crystal & symmetry & functional & calculated band gap [eV] & experiment \\
\hline
NaBa2ReO6 & Fm-3m & DD-r2SCANH with spin-orbit coupling & 4.19 & - \\
KLiPbO2 & Cm & HSE06+D3 & 3.59 & - \\
Mn2AlGeTe6 & R3 & r2SCAN & 0.00 & - \\
LaEuFe2O6 & Pmn21 & HSE06 & 2.38 & - \\
Y7Te8I5 & Cm & r2SCAN+rVV10 & 1.02 & - \\
Cs3Sb2Br9 & P-3m1 & HSE06 & 2.38 & optical gap 2.3 eV (trigonal) \\
Mn2CuBe6 & P-3m1 & PBEsol & 0.00 & - \\
Na5TlS4 & Pmn21 & HSE06 & 2.60 & - \\
RbPaS3 & Pm-3m & HSE06 & 2.10 & - \\
CaWMoO7 & Pma2 & HSE06 & 5.17 & - \\
AgAuS & I41/amd & HSE06 & 2.70 & - \\
Tl2HgS2 & C2/m & r2SCAN+rVV10 & 0.11 & - \\